formula  space group  system  method  remark  result
In₄P₃Sb  Amm2  +1.5% biaxial strain in the (100) plane, other dimensions held  SOGGA  -  minimum optical phonon frequency ω_min at the Γ point (imaginary modes negative) 36.57 1/cm
CsKMg2Sb2  P4mm  -  PBEsol  -  minimum optical phonon frequency ω_min at the Γ point (imaginary modes negative) 60.43 1/cm
AgCu₅  P4/mmm  -1.5% uniaxial strain along [110]  PET-OMAD-S (machine-learned potential)  -  minimum optical phonon frequency ω_min at the Γ point (imaginary modes negative) 77.27 1/cm
ZrPdCu  I4mm  -  PBEsol  -  minimum optical phonon frequency ω_min at the Γ point (imaginary modes negative) 141.6 1/cm
ScGa₂AlN₄  P-42m  -  PET-OMat-S (machine-learned potential)  -  minimum optical phonon frequency ω_min at the Γ point (imaginary modes negative) 180.1 1/cm
Ag₂CdGeS₄  I-4  +1.5% biaxial strain in the (001) plane  PBEsol  -  minimum optical phonon frequency ω_min at the Γ point (imaginary modes negative) 27.70 1/cm
TaVGe  P-62m  -  MACE-MPA-0 (machine-learned potential)  -  minimum optical phonon frequency ω_min at the Γ point (imaginary modes negative) 83.49 1/cm
Ti2CuAl  Pmmm  -  PET-OMAD-S (machine-learned potential)  -  minimum optical phonon frequency ω_min at the Γ point (imaginary modes negative) 155.8 1/cm
Y₂In  P6₃/mmc  +1.2% uniaxial strain along [1-100]  PBEsol  -  minimum optical phonon frequency ω_min at the Γ point (imaginary modes negative) 64.00 1/cm
CsKH₂Br₄  I422  -  SevenNet-0+D3(BJ) (machine-learned potential)  -  minimum optical phonon frequency ω_min at the Γ point (imaginary modes negative) -487.9 1/cm
ReVS₃Se  P3m1  -  r2SCAN+D3(BJ)  -  minimum optical phonon frequency ω_min at the Γ point (imaginary modes negative) 37.36 1/cm
CdZn₃SiO₆  R3m  -  SevenNet-0+D3(BJ) (machine-learned potential)  -  minimum optical phonon frequency ω_min at the Γ point (imaginary modes negative) 35.40 1/cm
tin(II) sulfide  I4₁md  -  PBEsol  -  minimum optical phonon frequency ω_min at the Γ point (imaginary modes negative) -66.97 1/cm
Cs₂MoF₅  P4/mmm  +0.75% biaxial strain in the (001) plane  PET-OMat-S (machine-learned potential)  not the ground state  minimum optical phonon frequency ω_min at the Γ point (imaginary modes negative) 33.69 1/cm
TaZrCN  P63mc  -  HSE06  -  minimum optical phonon frequency ω_min at the Γ point (imaginary modes negative) 76.16 1/cm
CuGaAl  P4/nmm  -  PBEsol  -  minimum optical phonon frequency ω_min at the Γ point (imaginary modes negative) 111.6 1/cm; phonon-induced electrical resistivity parallel to the basal plane at 300 K 5.611 micro-ohm cm; ρph(300 K) along c 6.194 micro-ohm cm; λ 0.334; conduction-electron mean free path at 300 K 16.97 nm
LuTaS₄  C2/c  +1.5% uniaxial strain along [001]  PET-MAD-S 1.6 (machine-learned potential)  -  minimum optical phonon frequency ω_min at the Γ point (imaginary modes negative) 69.44 1/cm
CdSiBi₂  I-42d  +1% uniaxial strain along [100]  PBEsol  -  minimum optical phonon frequency ω_min at the Γ point (imaginary modes negative) 11.35 1/cm
ZnHgS2  Pmn21  -  HSE06  -  minimum optical phonon frequency ω_min at the Γ point (imaginary modes negative) 19.87 1/cm
CdZn5S4Se2  P3m1  -  PBEsol  -  minimum optical phonon frequency ω_min at the Γ point (imaginary modes negative) 31.38 1/cm; average electronic part of the relative permittivity 6.577; direction-averaged n(0) 2.565
A15 iron  Pm-3n  +1.2% biaxial strain in the (001) plane  MEAM (force field)  -  minimum optical phonon frequency ω_min at the Γ point (imaginary modes negative) 125.6 1/cm
orthorhombic copper germanium selenide  Imm2  +1% biaxial strain in the (010) plane  r2SCAN  -  minimum optical phonon frequency ω_min at the Γ point (imaginary modes negative) 54.55 1/cm
TiSi₂C₃  P6₃mc  -  PBEsol  -  minimum optical phonon frequency ω_min at the Γ point (imaginary modes negative) 49.45 1/cm; average electronic part of the relative permittivity 11.40; orientation-averaged phonon thermal conductivity at 300 K 114.3 W/m-K; in-plane (⊥ c) lattice thermal conductivity at 300 K 148.3 W/m-K; κL,c(300 K) 46.33 W/m-K; κl,avg (300 K, no isotope scattering) 128.4 W/m-K
RaAuTeF  P4/nmm  -  LDA  -  minimum optical phonon frequency ω_min at the Γ point (imaginary modes negative) -52.76 1/cm